DFT results

[r2SCAN+rVV10] amorphous HfO2 with 6.7 OH groups/nm², Co atom (bonded to N and 3 C) of intact adsorbed Co(CO)3(NO), adsorbate coverage of 0.84 per nm² (remark: one small patch, and a learned potential made the glass): bonded Co–N distance = 1.65 Å, smallest bonded Co–C distance = 1.77 Å, longest Co–C bond length = 1.78 Å, height above the topmost non-hydrogen atom of the adsorbate-free surface = 0.3 Å